r2SCAN+rVV10 run on ZnHgS2 (space group P21/m) finished: mean electron mass = 0.19 m_e
DFT-r2SCAN run on Be2SnPbP4 (space group I-4) finished: mean electron mass = 0.31 m_e
DFT-HSE06 run on Pb2MoO5 (space group I4mm) (remark: doubtful) finished: mean electron mass = 3.03 m_e
DFT (LDA) run on Mg2Zn3Se4Te (space group Imm2) finished: mean electron mass = 0.12 m_e
DFT-r2SCAN run on CuAgC4N6 (space group Amm2) finished: mean electron mass = 0.41 m_e
vdW-DF2 run on orthorhombic GeS (space group Pnma) finished: mean electron mass = 0.44 m_e
rev-vdW-DF2 run on CdAg2C2O6 (space group P-3) finished: mean electron mass = 0.53 m_e
DFT-PBEsol run on cubic AlP finished: mean electron mass = 0.32 m_e
WC run on K2TiWN4 (space group I-4) finished: mean electron mass = 0.74 m_e
v2-sregTM run on MgHgZn3S5 (space group Imm2) finished: mean electron mass = 0.19 m_e
DFT-PBEsol run on W3MoO12 (space group I4mm), -1% biaxial strain in the (110) plane (remark: doubtful) finished: mean electron mass = 0.23 m_e
DFT-HSE06 run on R-Nb2O5, -0.75% biaxial strain parallel to (100) finished: mean electron mass = 0.62 m_e; vs observed: Nb2O5 (α): electron mass = 4 m_e (oxygen-deficient, n-type, Seebeck effect)
DFT-r2SCAN run on Cu6V2S4TeSe3 (space group Cm), +1% biaxial strain parallel to (001) (remark: doubtful) finished: mean electron mass = 1.59 m_e
DFT (LDA) run on Fr2AsOF5 (space group I4mm), uniaxial [110] strain of -2.4%, laterally clamped finished: mean electron mass = 0.64 m_e
DFT-r2SCAN run on Ba2SrSn2O7 (space group I4/mmm), P = 15 GPa finished: mean electron mass = 0.40 m_e
AM05 run on rock-salt CaS finished: mean electron mass = 0.41 m_e